Simulation summary

orthorhombic LiPO$_{3}$ (Pbcm, no. 57)
functional: r²SCAN+D4
energy above competing phases: 35 meV/atom

monoclinic AgCrK$_{4}$As$_{3}$ (P2$_{1}$/m, no. 11)
functional: r2SCAN
density: 3.22 g/cm³
energy above competing phases: 39 meV/atom
cohesive energy: 2.51 eV/atom

rhombohedral BiLiF$_{6}$ (R$\bar{3}$, no. 148)
functional: PBE
magnetic moment: 0.0 μB/atom

cubic Fe$_{4}$Cu$_{3}$NaO$_{12}$ (Im$\bar{3}$, no. 204)
functional: r2SCAN
largest atomic moment: 2.91 μB
magnetisation: 0.77 T
size of the spin polarisation at Fermi level: 17 %
lead of parallel spins over the best other order: 91 meV per magnetic atom

monoclinic MnCuF$_{4}$ (P2$_{1}$/c, no. 14)
functional: r²SCAN+U
largest atomic moment: 4.19 μB
magnetisation: 0.63 T
lead of parallel spins over the best other order: -54 meV per magnetic atom

cubic SiF$_{4}$ (I$\bar{4}$3m, no. 217)
functional: HSE06+D3
calculated band gap: 10.3 eV

hexagonal SnTi$_{2}$B (P6$_{3}$/mmc, no. 194)
functional: r2SCAN
formation energy: -0.6 eV/atom

cubic NbTi (Fd$\bar{3}$m, no. 227)
functional: PBE
largest atomic moment: 0.55 μB
magnetisation: 0.23 T
size of the spin polarisation at Fermi level: 10 %
lead of parallel spins over the best other order: 4.8 meV per magnetic atom

NaLa2TaO6 (R-3)
functional: r²SCANh
calculated least direct gap: 5.58 eV
density: 6.98 g/cm³
energy above competing phases: 41 meV/atom

trigonal La$_{2}$SiCl$_{2}$ (P$\bar{3}$m1, no. 164)
functional: r2SCAN
magnetic moment: 0.0 μB/atom

monoclinic GaBiK$_{2}$F$_{6}$ (P2/m, no. 10)
functional: r2SCAN
volume: 19 Å³/atom

orthorhombic PbKRbBr$_{4}$ (Imma, no. 74)
functional: r2SCAN
volume: 43 Å³/atom

K3V5Se10 (P1)
functional: PBE
volume: 25 Å³/atom

cubic Pt$_{2}$Ra (Fd$\bar{3}$m, no. 227)
functional: r2SCAN
density: 15.31 g/cm³
energy above competing phases: 29 meV/atom
cohesive energy: 4.96 eV/atom
states at Fermi level: 0.49 per eV per atom

orthorhombic Mn$_{2}$SrO$_{4}$ (Ama2, no. 40)
functional: r²SCAN+U+rVV10
magnetic moment: 0.0 μB/atom

tetragonal TcTaTi (P4mm, no. 99)
functional: r2SCAN
density: 11.29 g/cm³
energy above competing phases: 52 meV/atom
cohesive energy: 6.67 eV/atom
states at Fermi level: 0.94 per eV per atom